Compound; Space group; Theory; ⟨ε_2^inter⟩ (800–2500 nm)
YScMo2; P4mm; r2SCAN; 46
Nb5Ir7; Pmm2; r2SCAN; 58
CoTa₃B₇; Cmcm; r2SCAN; 49
In₃MoHf₄; P4/mmm; r2SCAN; 31
Ti₃PdTe₆; R-3; r2SCAN; 24
Ga₃Rh; Cmcm; r2SCAN; 24
CuPd₄Sc; Cmmm; r2SCAN; 32
Zn₃NbZr₄; P4/mmm; r2SCAN; 35
In₂Zn₄Zr₃; C2/m; r2SCAN; 23
V2WB6; P6/mmm; r2SCAN; 48
Bi₂La₄N₂Se; C2/m; r2SCAN+rVV10; 3.1
Tm2Ru3Ge5; Ibam; r2SCAN; 23